Computed values

At the ωB97M-V//ωB97X-D3(BJ) level, gaseous TaF5(PH3) (name: pentafluoro(phosphine)tantalum) shows a P 3p character of the vertically ionized orbital of 54 %, a F 2p character of the vertically ionized orbital of 24 %, a P 3s character of the vertically ionized orbital of 8 %, a H 1s character of the vertically ionized orbital of 7 % and a hole-orbital RMS radius (vertical ionisation) of 1.9 angstrom.
According to optB88-vdW//rev-vdW-DF2, the elementary step CCCHCHCCHO* + O* → CCCHCHCCO* + OH* on Mo(111) (remark: not checked against measurements) has a reaction energy at infinite separation of the adsorbed species of 0.13 eV.
At the r²SCAN + Kubo-Greenwood on PBEsol geometries level, randomly distributed Rh vacancies in RhAl (space group Pm-3m) (Rh-site fraction 6%, overall site fraction 2.8/100, no phonons, direction-averaged) (remark: not checked against measurements; the extrapolation to zero broadening is over 20% unsure) shows a residual (zero-temperature) resistivity of 33.0 uOhm cm and a ρ_res/c (c = defect concentration) of 12 μΩ cm per % of sites.
According to HSE06 on r²SCAN geometries, a Zn atom (bonded to 3 O at 1.91 to 1.97 Å) in amorphous InZnO_x (In/Zn = 1/5) (pristine structure from quench run 2) (remark: such values missed their lab check; a learned potential made the glass) has an electric quadrupole interaction constant C_Q(⁶⁷Zn) of 45.4 MHz.